Q: What does DFT (PBEsol) give for ordered Sn₀.₅Si₀.₅O₂ (Pc, no. 7) (+3% [010] uniaxial strain, lateral dimensions fixed)?
A: The mean NN distance is 1.686 Å, the shortest bond length from Sn to its first coordination sphere is 1.940 Å and the maximum distance from Sn to its first-shell neighbors is 1.946 Å.

Q: What does DFT (PBEsol) give for Ir₂TlGe₂ (iridium thallium germanide) (P3̄m1, no. 164) (constrained to the Ir₂TlSi₂ lattice)?
A: The mean NN distance is 2.435 Å and the average distance from the Ge site to its 5 nearest neighbors is 2.607 Å.

Task: estimate the DFT (PBEsol) result for InCuOTe (Pmm2, no. 25) (constrained to the ScCuOTe lattice).
Answer: mean NN distance 2.158 Å and average distance from the In site to its 2 nearest neighbors 2.099 Å

Q: What does DFT (PBEsol) give for CaIn2SiGe (I4mm) (on the lattice of EuIn2SiGe)?
A: The mean NN distance is 2.751 Å and the average distance from the Ca site to its 8 nearest neighbors is 3.283 Å.

Task: estimate the rev-vdW-DF2 result for BN (Fmm2, no. 42) ((010)-plane biaxial strain: -3.6%, cell clamped out of plane).
Answer: mean NN distance 1.397 Å, shortest bond length from N to its first coordination sphere 1.397 Å and maximum distance from N to its first-shell neighbors 1.397 Å

Task: estimate the DFT (PBE) result for WTiV₂O₈ (tungsten titanium vanadium oxide) (P2/m, no. 10) (+3% [001] uniaxial strain, lateral dimensions fixed).
Answer: mean NN distance 1.948 Å, shortest bond length from W to its first coordination sphere 1.942 Å and maximum distance from W to its first-shell neighbors 2.022 Å

Q: What does DFT (PBE) give for Ru3IrCo3 (P3m1) (-3% uniaxial strain along [0001], other dimensions held)?
A: The mean NN distance is 2.502 Å, the shortest bond length from Ru to its first coordination sphere is 2.491 Å and the maximum distance from Ru to its first-shell neighbors is 2.672 Å.

Task: estimate the DFT (PBEsol) result for Cs₃Ca₂Cl₇ (cesium calcium chloride) (I4/mmm, no. 139) (constrained to the Rb₃Ca₂Cl₇ lattice).
Answer: mean NN distance 2.831 Å and mean first-shell distance at the Cs site 3.646 Å

Task: estimate the DFT (PBEsol) result for LiMnO2 (Fddd) (-2.25% biaxial strain in the (001) plane, other dimensions held).
Answer: mean NN distance 1.905 Å, shortest bond length from O to its first coordination sphere 1.880 Å and maximum distance from O to its first-shell neighbors 2.311 Å

Q: What does rVV10 give for ZrSeTe (P63mc) (on the lattice of MoSeTe)?
A: The mean NN distance is 2.744 Å and the average distance from the Zr site to its 6 nearest neighbors is 2.795 Å.

Task: estimate the r2SCAN+D3(BJ) result for TaW₃S₈ (tantalum tungsten sulfide) (Pmm2, no. 25) ((010)-plane biaxial strain: -3%, cell clamped out of plane).
Answer: mean NN distance 2.394 Å, shortest bond length from S to its first coordination sphere 2.392 Å and maximum distance from S to its first-shell neighbors 2.425 Å

Q: What does DFT (PBEsol) give for CuAu-ordered In₀.₅Ga₀.₅Sb (P4̄m2, no. 115) ((001)-plane biaxial strain: +2%, cell clamped out of plane)?
A: The mean NN distance is 2.744 Å, the shortest bond length from Sb to its first coordination sphere is 2.714 Å and the maximum distance from Sb to its first-shell neighbors is 2.834 Å.

Q: What does DFT (PBEsol) give for a 2D sheet of ordered HfVS₁.₅Se₂.₅?
A: The mean NN distance is 2.470 Å, the thickness between the outermost atoms is 3.310 Å, the cell length a is 3.448 Å, the b is 11.94 Å and the average distance from the V site to its 6 nearest neighbors is 2.482 Å.

Q: What does DFT (PBE) give for KO₃Br (R3m, no. 160) (+2.4% [11̄00] uniaxial strain, lateral dimensions fixed)?
A: The mean NN distance is 1.930 Å, the shortest bond length from Br to its first coordination sphere is 1.691 Å and the maximum distance from Br to its first-shell neighbors is 1.693 Å.

Q: What does DFT (PBEsol) give for ScLuO₃ (scandium lutetium oxide) (P3m1, no. 156) (-3% [11̄00] uniaxial strain, lateral dimensions fixed)?
A: The mean NN distance is 2.112 Å, the shortest bond length from Sc to its first coordination sphere is 2.019 Å and the maximum distance from Sc to its first-shell neighbors is 2.107 Å.

Q: What does DFT (PBEsol) give for a 2D sheet of WSe₂ (tungsten selenide)?
A: The mean NN distance is 2.542 Å, the thickness between the outermost atoms is 3.463 Å, the cell length a is 3.224 Å and the average distance from the W site to its 6 nearest neighbors is 2.542 Å.

Task: estimate the DFT (PBEsol) result for GeO2 (P42/mnm) (on the lattice of TiO2).
Answer: mean NN distance 1.919 Å and average distance from the Ge site to its 6 nearest neighbors 1.952 Å

Task: estimate the DFT (PBE) result for Hf3Zr2C5 (C2/m) (+1.6% uniaxial strain along [001], other dimensions held).
Answer: mean NN distance 2.340 Å, shortest bond length from C to its first coordination sphere 2.337 Å and maximum distance from C to its first-shell neighbors 2.362 Å

Task: estimate the DFT (PBEsol) result for FePtNi₂ intermetallic (Pmma, no. 51) (+2.4% [100] uniaxial strain, lateral dimensions fixed).
Answer: mean NN distance 2.472 Å, shortest bond length from Fe to its first coordination sphere 2.395 Å and maximum distance from Fe to its first-shell neighbors 2.763 Å

Q: What does DFT (PBE) give for Bi₄Ti₃O₁₂ (bismuth titanium oxide) (C2/m, no. 12) ((001)-plane biaxial strain: +1.6%, cell clamped out of plane)?
A: The mean NN distance is 2.002 Å, the shortest bond length from O to its first coordination sphere is 1.792 Å and the maximum distance from O to its first-shell neighbors is 2.939 Å.

Q: What does DFT (PBEsol) give for CdZnS2 (P3m1) (+4.5% biaxial strain in the (11-20) plane, other dimensions held)?
A: The mean NN distance is 2.450 Å, the shortest bond length from Zn to its first coordination sphere is 2.394 Å and the maximum distance from Zn to its first-shell neighbors is 2.489 Å.

Q: What does r2SCAN meta-GGA give for Ca₂TiSiO₆ (Fm3̄m, no. 225) ((001)-plane biaxial strain: +4.5%, cell clamped out of plane)?
A: The mean NN distance is 2.004 Å, the shortest bond length from O to its first coordination sphere is 1.771 Å and the maximum distance from O to its first-shell neighbors is 2.017 Å.

Q: What does DFT (PBEsol) give for rutile VO₂ (P4₂/mnm, no. 136) ((100)-plane biaxial strain: +1.6%, cell clamped out of plane)?
A: The mean NN distance is 1.923 Å, the shortest bond length from O to its first coordination sphere is 1.923 Å and the maximum distance from O to its first-shell neighbors is 1.945 Å.

Task: estimate the DFT (PBEsol) result for TiSn₂Si₃O₁₂ (P2, no. 3) ((100)-plane biaxial strain: +2%, cell clamped out of plane).
Answer: mean NN distance 1.692 Å, shortest bond length from Ti to its first coordination sphere 1.798 Å and maximum distance from Ti to its first-shell neighbors 1.808 Å